| formula | functional | mean atomic volume [A^3/atom] |
|---|---|---|
| zinc-blende SiGe | PET-MAD-S 1.6 (machine-learned potential) | 21.4 |